Computed values

thallium lanthanum terbium telluride (Tl₃LaTb₂Te₆) (space group C2/m, no. 12) was studied in r²SCAN+rVV10, where its m*_DOS (electrons) equals 2.3 m_e, its effective density of states in the conduction band at room temperature equals 8.6e+19 cm⁻³, its splitting between the lowest and second-lowest conduction bands equals 0.03 eV, its hole effective mass m_h* equals 0.25 m_e, its hole DOS effective mass equals 0.24 m_e and its N_v at room temperature equals 3e+18 cm⁻³.
Within r2SCAN meta-GGA, Li₂B₆O₉F₂ (space group Cc, no. 9) is found to have a m*_DOS (electrons) of 0.66 m_e, an effective density of states in the conduction band at room temperature of 1.4e+19 cm⁻³, a splitting between the lowest and second-lowest conduction bands of 0.60 eV, a hole effective mass m_h* of 8.1 m_e, a hole DOS effective mass of 10 m_e and a N_v at room temperature of 8.4e+20 cm⁻³.
Within r²SCAN+U, barium gallium tungsten oxide (Ba₂GaWO₆) (space group R3̄m, no. 166) is found to have a m*_DOS (electrons) of 14 m_e, an effective density of states in the conduction band at room temperature of 1.3e+21 cm⁻³, a separation between the lowest conduction band and the next one of the same spin of 0.00 eV, a separation between the spin-up and spin-down conduction band minima of 0.40 eV, a hole effective mass m_h* of 4.2 m_e and a hole DOS effective mass of 7.6 m_e.
Within r2SCAN meta-GGA, BaLa₂GeN₄ (space group Cmcm, no. 63) is found to have a m*_DOS (electrons) of 0.59 m_e, an effective density of states in the conduction band at room temperature of 1.1e+19 cm⁻³, a splitting between the lowest and second-lowest conduction bands of 0.06 eV, a hole effective mass m_h* of 3.3 m_e, a hole DOS effective mass of 5.1 m_e and a N_v at room temperature of 2.9e+20 cm⁻³.
Within r²SCAN+rVV10, C₁₆H₁₇ClN₂O₃ (space group P1̄, no. 2) is found to have a m*_DOS (electrons) of 4.3 m_e, an effective density of states in the conduction band at room temperature of 2.2e+20 cm⁻³, a splitting between the lowest and second-lowest conduction bands of 0.00 eV, a hole effective mass m_h* of 20 m_e, a hole DOS effective mass of 11 m_e and a N_v at room temperature of 9.4e+20 cm⁻³.
Cs3Na2I3Cl2 (space group I4/mmm) was studied in r²SCAN+rVV10, where its m*_DOS (electrons) equals 0.37 m_e, its effective density of states in the conduction band at room temperature equals 5.6e+18 cm⁻³, its splitting between the lowest and second-lowest conduction bands equals 0.35 eV, its hole effective mass m_h* equals 2.0 m_e, its hole DOS effective mass equals 4.7 m_e and its N_v at room temperature equals 2.6e+20 cm⁻³.
Rb2YInCl6 (space group P21/c) was studied in r²SCAN+rVV10, where its m*_DOS (electrons) equals 1.1 m_e, its effective density of states in the conduction band at room temperature equals 3e+19 cm⁻³, its splitting between the lowest and second-lowest conduction bands equals 0.00 eV, its hole effective mass m_h* equals 1.6 m_e, its hole DOS effective mass equals 2.8 m_e and its N_v at room temperature equals 1.2e+20 cm⁻³.
CaGe(PO₄)₂ (space group C2/m, no. 12) was studied in r2SCAN meta-GGA, where its m*_DOS (electrons) equals 0.80 m_e, its effective density of states in the conduction band at room temperature equals 1.8e+19 cm⁻³, its splitting between the lowest and second-lowest conduction bands equals 1.95 eV, its hole effective mass m_h* equals 2.0 m_e, its hole DOS effective mass equals 3.2 m_e and its N_v at room temperature equals 1.4e+20 cm⁻³.
C₁₂H₈CuN₁₀ (space group P2₁/c, no. 14) was studied in r²SCAN+rVV10, where its m*_DOS (electrons) equals 15 m_e, its effective density of states in the conduction band at room temperature equals 1.5e+21 cm⁻³, its separation between the lowest conduction band and the next one of the same spin equals 0.00 eV, its separation between the spin-up and spin-down conduction band minima equals 1.06 eV, its hole DOS effective mass equals 13 m_e and its N_v at room temperature equals 1.2e+21 cm⁻³.
Rb₂GeTeO₆ (space group R3, no. 146) was studied in r2SCAN meta-GGA, where its m*_DOS (electrons) equals 0.50 m_e, its effective density of states in the conduction band at room temperature equals 9e+18 cm⁻³, its splitting between the lowest and second-lowest conduction bands equals 2.78 eV, its hole effective mass m_h* equals 8.0 m_e, its hole DOS effective mass equals 22 m_e and its N_v at room temperature equals 2.6e+21 cm⁻³.
Within r²SCAN+rVV10, AgGeCl₃ (space group R3c, no. 161) is found to have a m*_DOS (electrons) of 4.1 m_e, an effective density of states in the conduction band at room temperature of 2.1e+20 cm⁻³, a splitting between the lowest and second-lowest conduction bands of 0.06 eV, a hole effective mass m_h* of 1.4 m_e, a hole DOS effective mass of 1.3 m_e and a N_v at room temperature of 3.9e+19 cm⁻³.
Within r2SCAN meta-GGA, SbOCl (antimonyl chloride) (space group P2₁/c, no. 14) is found to have a m*_DOS (electrons) of 3.5 m_e, an effective density of states in the conduction band at room temperature of 1.6e+20 cm⁻³, a splitting between the lowest and second-lowest conduction bands of 0.00 eV, a hole effective mass m_h* of 3.0 m_e, a hole DOS effective mass of 4.1 m_e and a N_v at room temperature of 2.1e+20 cm⁻³.
thortveitite-type Mn2P2O7 (space group C2/m) was studied in r²SCAN+U, where its m*_DOS (electrons) equals 0.50 m_e, its effective density of states in the conduction band at room temperature equals 8.9e+18 cm⁻³, its separation between the lowest conduction band and the next one of the same spin equals 0.68 eV, its hole effective mass m_h* equals 15 m_e, its hole DOS effective mass equals 17 m_e and its N_v at room temperature equals 1.8e+21 cm⁻³.
AcHBr₂ (space group P6₃/mmc, no. 194) was studied in r²SCAN+rVV10, where its m*_DOS (electrons) equals 0.97 m_e, its effective density of states in the conduction band at room temperature equals 2.4e+19 cm⁻³, its splitting between the lowest and second-lowest conduction bands equals 0.00 eV, its hole effective mass m_h* equals 3.9 m_e, its hole DOS effective mass equals 7.7 m_e and its N_v at room temperature equals 5.4e+20 cm⁻³.
Within r2SCAN meta-GGA, yttrium niobium oxide (Y₃NbO₇) (space group P1̄, no. 2) is found to have a m*_DOS (electrons) of 3.8 m_e, an effective density of states in the conduction band at room temperature of 1.8e+20 cm⁻³, a splitting between the lowest and second-lowest conduction bands of 0.10 eV, a hole effective mass m_h* of 3.8 m_e, a hole DOS effective mass of 5.9 m_e and a N_v at room temperature of 3.6e+20 cm⁻³.
Within r²SCAN+rVV10, yttrium scandium selenide (YScSe₃) (space group Imm2, no. 44) is found to have a m*_DOS (electrons) of 0.60 m_e, an effective density of states in the conduction band at room temperature of 1.2e+19 cm⁻³, a splitting between the lowest and second-lowest conduction bands of 0.93 eV, a hole effective mass m_h* of 0.45 m_e, a hole DOS effective mass of 0.48 m_e and a N_v at room temperature of 8.3e+18 cm⁻³.